{"formula": "ordered W0.75Mo0.25", "sg": "Cmmm", "xc": "DFT (r2SCAN)", "mean Bader charge (W) [e]": -0.04, "mean Bader charge (Mo) [e]": 0.11}
{"formula": "Ag2 Ni1 Pt3", "sg": "P-3m1", "xc": "DFT (r2SCAN)", "reflectance (450 nm) [%]": 54, "reflectance (550 nm) [%]": 61, "reflectance (633 nm) [%]": 68, "reflectance (650 nm) [%]": 69}
{"formula": "Ru5Al4Sn", "sg": "P4/mmm", "xc": "DFT (r2SCAN)", "wavelength (dip in reflectance) [nm]": 630, "reflectance (dip in reflectance) [%]": 27}
{"formula": "In19 La5 Pd2", "sg": "P4/mmm", "xc": "DFT (r2SCAN)", "states at the Fermi level [per eV per atom]": 0.42}
{"formula": "Ni1 O10 P2 V2", "sg": "P21/c", "xc": "r2SCAN+U", "magnetic moment [μB per atom]": 0.00}
{"formula": "Cs2K2Au2O", "sg": "C2/m", "xc": "DFT (r2SCAN)", "nearest neighbours (K–O) [Å]": 2.54, "nearest neighbours (Cs–O) [Å]": 2.94, "nearest neighbours (K–Au) [Å]": 3.26}
{"formula": "Fr2 O3 Sn1", "sg": "Cmcm", "xc": "DFT (r2SCAN)", "hole mass (along b) [m_e]": 4.5, "hole mass (along c) [m_e]": 5.5, "hole mass (along a) [m_e]": 16}
{"formula": "tau-Hf2Co21B6", "xc": "DFT (r2SCAN)", "nearest neighbours (Co–B) [Å]": 2.08, "nearest neighbours (Co–Co) [Å]": 2.33, "nearest neighbours (Hf–Co) [Å]": 2.49}
{"formula": "Y2ScGaO", "sg": "P4/mmm", "xc": "DFT (r2SCAN)", "reflectance (450 nm) [%]": 52, "reflectance (550 nm) [%]": 58, "reflectance (633 nm) [%]": 60, "reflectance (650 nm) [%]": 59}
{"formula": "MgNiGa4O8", "sg": "R3m", "xc": "hybrid DFT (HSE06)", "sizes of the largest moments within atomic spheres (Ni) [μB]": 1.70}
{"formula": "CaScNi2As2", "sg": "P63/mmc", "xc": "DFT (r2SCAN)", "electrons per atom (filled shells, As 4p)": 4.2, "band centre from the Fermi level (filled shells, As 4p) [eV]": -3.91}
{"formula": "(NHXeSF5)(AsF6)", "sg": "P-1", "xc": "r2SCAN+rVV10", "quadrupole coupling size (N) [MHz]": 6.44, "highest NQR line (N) [MHz]": 6.21, "field gradient Vzz (H) [×10²¹ V/m²]": 2.97, "field gradient's asymmetry (H)": 0.21, "quadrupole coupling size (H) [MHz]": 0.205, "highest NQR line (H) [MHz]": 0.164}
{"formula": "V3SiN", "sg": "Cmcm", "xc": "DFT (r2SCAN)", "formation energy [eV per atom]": -0.90}
{"formula": "Ag2 Bi1 Sb1 Sr1", "sg": "P4/nmm", "xc": "r2SCAN+rVV10", "bulk modulus [GPa]": 58}
{"formula": "Au3 Zn8", "sg": "C2/m", "xc": "DFT (r2SCAN)", "shear modulus [GPa]": 39.8, "Young's modulus [GPa]": 107, "Poisson ratio": 0.35, "density [g/cm³]": 11.3, "hydrostatic bulk modulus [GPa]": 119, "universal anisotropy index": 0.70}
{"formula": "Fe3Sb(PO4)6", "sg": "R3", "xc": "hybrid DFT (HSE06)", "theoretical gap of one spin [eV]": 3.96}